[RPBE on r2SCAN geometries] Ti3SiC2 (space group P63/mmc), Pd migration by the vacancy mechanism, on Si's site, paired with a vacancy of Si (remark: not checked against measurements; activation energies built on it missed their lab check): migration energy in the (001) plane = 0.71 eV, peak energy of the highest impurity–vacancy exchange step, measured from the most strongly bound impurity–vacancy pair = 0.26 eV